dehydrated a-SiO2 (strained, exposed Si sites, 1.4 free OH nm⁻²), C atom (bonded to 3 H and C; one of 2 alike) of intact adsorbed AlMe2(OiPr), coverage 0.69 per nm²
functional: PBEsol ΔSCF on r2SCAN+rVV10 geometries
remark: its lab check passed, but had no case like this; one small patch, and a learned potential made the glass; the surface is metastable, as it has a lower form; at best metastable, as a reacted form is lower
EB(C 1s) (adsorbate-free surface E_vac = 0, calibrated to one experimental line): 290.85 eV